First-principles data

According to HSE06 hybrid DFT, a Mo–Al defect pair (MoIn–AlIn) in c-indium oxide (charge +1, spin 1, on the In site with 6 O at a mean 2.18 Å and the In site with 6 O at a mean 2.19 Å, about C1 symmetry, nucleus: In with 6 O at 2.12 to 2.26 Å, 3.3 Å from the atom with the most spin) has a NQCC of ¹¹⁵In of 143 MHz, an asymmetry parameter of the electric-field-gradient (EFG) tensor of 0.57, a net unpaired spin inside the atomic Voronoi polyhedron of 0.009 electrons, an atomic s spin population ρ_s (PAW sphere) of 0.008 electrons and a spin-up minus spin-down p occupation in the atom's PAW sphere of 0.002 electrons.